SnSi₅(112̄0) slab (P3m1), d_slab = 6.0 Å, hydrogen termination; HSEsol; E_vac − E_CBM 3.21 eV
Mg₂SiGeP₄ (I4̄); GLLB-SC; electron effective mass m* 0.62 mₑ
ordered Hf₀.₁₂₅Ti₀.₈₇₅Si (Pm), Al(Si) defect (site 8 of 8), 12.5% Al substitution; r2SCAN; density of states within about 0.4 eV of the Fermi energy 0.400 states/eV per atom
Cd₂NF(112̄0) slab (R3̄m), 6.9-Å-thick slab; PBEsol+D3(BJ); WF 4.54 eV
TaN, (10-10) film, about 8 Å thick, with V for the outermost Ta; PBE; total magnetic moment per atom 0.28 μB/atom
TiTaCN (R3m), neutral V(Ti) defect, supercell of 28 atoms; PBEsol; density of states within about 0.4 eV of the Fermi energy 0.265 states/eV per atom
silicon nitride, (0001)-oriented slab, about 7 Å thick, with arsenic in place of the outermost nitrogen; PBEsol; ionization potential (IP) 5.35 eV
CoAgCu(110) slab (I4mm), 3.7-Å-thick slab; PW91 (remark: doubtful: it includes the strain energy of another functional's geometry); specific surface energy 1.40 J/m²
MnNbAs₂, (101̄0)-oriented slab, about 9 Å thick, with phosphorus in place of the outermost arsenic; PBEsol; density of states within about 0.2 eV of the Fermi energy 0.752 states/eV per atom; spin polarization ratio near the Fermi energy -25.31 %; largest on-site spin moment 3.216 μB
Bi₃AsSe₆ (Cm), two-dimensional structure, 1L; LDA (remark: doubtful); E_vac − E_CBM 5.08 eV
InSn, (010)-oriented slab, ~10 Å slab cut parallel to the {110} planes of the cubic parent structure; PBEsol; WF 4.03 eV
Cu₃AgO₂ (R3̄m); MACE-MPA-0 (machine-learned potential); volume 14.5 Å^3/atom
PtAl, (001)-oriented slab, approximately 10 Å thick; r2SCAN; WF 4.54 eV
SrCu2Sb2 (P4/nmm), Cd substituting for Sb (5-fold site), 25% Cd; r2SCAN; lattice parameter along the a axis 4.629 Å; c-axis lattice parameter 10.50 Å; ⟨dNN⟩ (dopant site, 5-fold coordination) 2.673 Å; relative variation of the volume per atom 0.107 %
TiPtPd₂Si₄ (Pm), neutral Si(Pd) defect (11-fold site), 32 atoms per supercell, pure elements as reference; PBE (remark: doubtful: it includes the strain energy of another functional's geometry); formation energy E_f 1.33 eV
ordered W₀.₂₅Mo₀.₇₅O₃ (Pm), N(O) defect (site 10 of 12), 4.17% N substitution; PBE; total spin moment per cell 1 μB; largest on-site spin moment 0.849 μB
ordered Ti₀.₅Zr₀.₅N (P4/mmm), neutral Bᵢ defect, 32 atoms per supercell, pure elements as reference; PBEsol; formation energy E_f 4.02 eV
SnGeS₂Se₂ (P2/m); PBEsol+SOC (remark: doubtful: the gap is so narrow that the bands may be crossed or inverted); computed bandgap 0.03 eV
ordered Ge₀.₇₅Si₀.₂₅ (P3m1), neutral V(Ge) defect (site 2 of 6), supercell of 32 atoms, under germanium-rich conditions; revTPSS (remark: doubtful: it includes the strain energy of another functional's geometry); formation energy E_f 2.29 eV
rock-salt lutetium bismuthide(001) slab (Fm3̄m), 18.4-Å-thick slab; LDA; WF 4.27 eV
MoW₃Se₂Te₆, two-dimensional structure; PBEsol (remark: doubtful); WF 4.50 eV
Ta₂GaC, (101̄0)-oriented slab, thickness t ≈ 8 Å (ordered-cell indices); PBEsol; lattice parameter along the a axis 3.096 Å; b-axis lattice constant 13.53 Å; mean nearest-neighbour distance 2.276 Å; vertical distance between the top and bottom atoms 6.921 Å
L12 scandium trialuminide(111) slab, 7.1-Å-thick slab; WC; density of states within about 0.2 eV of the Fermi energy 0.569 states/eV per atom
Ge2STe (Cm), (010) surface, 8.0 Å film; LDA; ionization potential (IP) 4.97 eV